[G₀W₀@HSE06] monoclinic AgF4Tl (No. 15): smallest direct quasiparticle gap from G0W0 on top of HSE06 = 2.84 eV, minimum direct gap minus fundamental gap (G0W0 on HSE06) = 0.06 eV
[r²SCAN+U] monoclinic Fe22Ni7O40 (No. 3): maximum on-site magnetic moment = 3.97 Bohr magnetons, saturation magnetization = 0.00 T, lowest energy among non-FM spin configurations, referenced to FM = -220 meV per magnetic atom
[DFT (r2SCAN)] orthorhombic Ge4HfMnNiZn2 (No. 38): density = 7.34 g cm⁻³, energy relative to competing phases = 57 meV/atom, cohesive energy Ec = 3.89 eV/atom, electronic DOS g(EF) = 0.16 per eV per atom
[r²SCAN+rVV10] Sc2TiSnO6 (P-3): calculated Eg = 2.23 eV
[r²SCAN+rVV10] monoclinic BaBi3 (No. 12): density = 8.52 g cm⁻³, energy relative to competing phases = 20 meV/atom, cohesive energy Ec = 3.06 eV/atom, electronic DOS g(EF) = 0.22 per eV per atom
[hybrid DFT (HSE06)] zircon (O4SiZr): calculated smallest direct band-gap energy Eg,dir = 6.73 eV
[DFT (r2SCAN)] rhombohedral Ca4O14Ru3Sb (No. 166): net magnetization per magnetic atom after relaxation of the spin directions = 0.00 Bohr magnetons
[r²SCAN+rVV10] Zn3AlAs3 (P-4m2): magnetic moment = 0.00 μB/atom
[hybrid DFT (HSE06)] monoclinic F12H2LiNaTi2 (No. 15): calculated Eg = 6.87 eV
[r²SCAN+U+rVV10] NiRuCl6 (P-31c): formation energy per atom = -0.83 eV/atom
[r²SCANh] orthorhombic HfNa2S3 (No. 70): calculated smallest direct band-gap energy Eg,dir = 3.04 eV, density = 4.32 g cm⁻³, energy relative to competing phases = 6 meV/atom
[DFT (r2SCAN)] rhombohedral Li4Sb2Te5Ti5 (No. 166): density = 5.21 g cm⁻³, energy relative to competing phases = 104 meV/atom, cohesive energy Ec = 3.68 eV/atom, electronic DOS g(EF) = 0.48 per eV per atom